Simulation summary

| Compound | Space group | Functional | Mean distance from Hg to its 4 nearest neighbours [Å] |
|---|---|---|---|
| ordered HgSe$_{0.25}$Te$_{0.75}$ | No. 8 | r2SCAN | 2.810 |